Computed values

Formula & Space group & System & Functional & Remark & Result & observed \\
\hline
SrCaB$_4$C$_4$ & P4/mcc & - & r2SCAN & - & volume 11.3 Å³ per atom & - \\
Sc$_5$IrIn$_4$ intermetallic & P4/mmm & -1% biaxial strain in the (001) plane & SCAN+rVV10 & - & density of states within about 0.2 eV of the Fermi level 0.816 states/eV per atom & - \\
purple plague (AuAl$_2$) & - & -2% uniaxial strain along [110] & r2SCAN & - & density 7.742 g/cm³; mean distance to the nearest neighbour 2.590 Å; shortest distance from Al to its first shell of neighbours 2.590 Å; longest distance from Al to its first shell of neighbours 2.601 Å; mean transverse strain 0.719 % & unstrained AuAl2 (fcc, Fm-3m): density 7.71 g/cm³ (X-ray density from lattice constant) \\
V$_3$Ag intermetallic & Pm$\bar{3}$m & at 2.5 GPa & PBEsol & - & density of states within about 0.2 eV of the Fermi level 1.618 states/eV per atom; mean Fermi velocity 2.461 10⁵ m/s & - \\
Ba$_2$PdHg$_3$Ga$_4$ intermetallic & P$\bar{4}$m2 & on the lattice of Ba2PdAu3Ga4 & r2SCAN & - & density of states within about 0.2 eV of the Fermi level 0.409 states/eV per atom & - \\
LiTlTiF6 & P312 & +3% biaxial strain in the (0001) plane & HSE06 & - & lattice constant a 5.433 Å; lattice constant c 5.950 Å; density 4.074 g/cm³; mean distance to the nearest neighbour 2.011 Å; shortest distance from Tl to its first shell of neighbours 2.852 Å; longest distance from Tl to its first shell of neighbours 2.852 Å & - \\
Pt$_3$Ni$_4$ intermetallic & C2/m & - & PBEsol & - & calculated band gap 0.00 eV & - \\
LuCdSn$_2$ intermetallic & P4/nmm & - & HSE06 & - & calculated band gap 0.00 eV & - \\
Sc$_4$ZnCuGa$_2$ intermetallic & P4/mmm & - & SevenNet-0 (machine-learned potential) & - & volume 18.5 Å³ per atom & - \\
CdMg$_7$S$_6$Se$_2$ & P3m1 & - & r2SCAN & - & calculated band gap 2.93 eV & - \\
Sn$_6$GeC$_5$ & P3m1 & - & SCAN & - & density of states within about 0.4 eV of the Fermi level 0.286 states/eV per atom & - \\
Al4BN4P & R3m & at 1 GPa & r2SCAN & - & density of states within about 0.2 eV of the Fermi level 0.106 states/eV per atom & - \\
TaMo$_3$S$_7$Te & P3m1 & - & rev-vdW-DF2 & - & volume 19.0 Å³ per atom & - \\
vanadium telluride VTe$_2$ & P6$_3$mc & +0.75% biaxial strain in the (0001) plane & BEEF-vdW & doubtful & magnetic moment 0.40 μB per atom & - \\
Sr2In6Ga & P-3m1 & on the lattice of Sr2In6Sn & r2SCAN & - & bulk modulus 33 GPa & - \\
Pb$_3$Ti$_2$O$_5$F$_4$ & I4/mmm & at 16 GPa & PBEsol & - & electron effective mass 0.58 electron masses & - \\
CaLiBi intermetallic & P4/nmm & - & WC & - & volume 26.1 Å³ per atom & - \\
InPSTe$_2$ & Imm2 & at 0.5 GPa & r2SCAN & doubtful & density of states within about 0.2 eV of the Fermi level 0.312 states/eV per atom & - \\
CClSb & I4mm & - & HSE06+D3 & - & calculated band gap 3.10 eV & - \\
MnNi$_5$Pd$_2$ intermetallic & I4/mmm & - & r2SCAN & - & density of states within about 0.2 eV of the Fermi level 0.809 states/eV per atom; spin polarisation near the Fermi level -58.77 %; largest spin moment on one atom 3.603 μB & - \\
Mn$_7$Ru intermetallic & I4/mmm & - & PBEsol+DMFT & - & largest lasting moment of a d shell in the paramagnet 1.153 μB; largest instantaneous moment of a d shell 2.348 μB; mass enhancement of the quasiparticles 2.026 & - \\
V$_7$Ag intermetallic & Im$\bar{3}$m & - & BEEF-vdW & - & volume 14.0 Å³ per atom & - \\
tantalum iridium ruthenium germanide Ta$_2$Ir$_5$RuGe$_4$ & I4/mmm & - & HSE06 & - & density of states within about 0.4 eV of the Fermi level 0.282 states/eV per atom & - \\
MnCuNi2Al4 & P4/mmm & - & PBEsol & - & elastic constant C13 126.2 GPa; elastic constant C33 173.4 GPa; elastic constant C44 111.2 GPa; largest spin moment on one atom 2.335 μB; Poisson's ratio (Hill average) 0.288; longitudinal speed of sound in a polycrystal 6.477 km/s & - \\
Ge$_5$Si$_2$ & R3m & at 3 GPa & r2SCAN & - & lattice constant a 3.915 Å; lattice constant c 67.07 Å; density 4.694 g/cm³; mean distance to the nearest neighbour 2.385 Å; shortest distance from Ge to its first shell of neighbours 2.369 Å; longest distance from Ge to its first shell of neighbours 2.429 Å & - \\
Ag$_7$Zn$_3$ intermetallic & C2/m & -3% biaxial strain in the (001) plane, other dimensions held & r2SCAN & - & density of states within about 0.2 eV of the Fermi level 0.226 states/eV per atom; energy relative to the unstrained cell 23.36 meV/atom; mean in-plane stress, positive in tension -8.411 GPa & - \\
cesium sodium ytterbium chloride Cs$_2$NaYbCl$_6$ & Fm$\bar{3}$m & -1.2% biaxial strain in the (001) plane & HSE06 & 4f levels left out & calculated smallest direct gap 6.838 eV; energy relative to the unstrained cell 1.402 meV/atom; mean in-plane stress, positive in tension -0.550 GPa & - \\
TlPtSbO$_6$ & P312 & - & MACE-MPA-0 (machine-learned potential) & - & volume 13.3 Å³ per atom & - \\
VRe$_8$ intermetallic & I4/mmm & - & LDA & - & volume 14.3 Å³ per atom & - \\
Ge$_3$H$_{12}$AlN & R3m & - & G0W0+BSE & - & binding energy of the lowest direct exciton 0.951 eV; energy of the lowest bright exciton 6.223 eV; refractive index at 589 nm with excitons 1.785 & - \\
WV2S2Se4 & P3m1 & spins ferromagnetic & HSE12 & - & largest spin moment on one atom 1.354 μB & - \\
CCl3F3Pb & C2/m & - & PET-MAD-S 1.6+D3(BJ) (machine-learned potential) & - & volume 23.9 Å³ per atom & - \\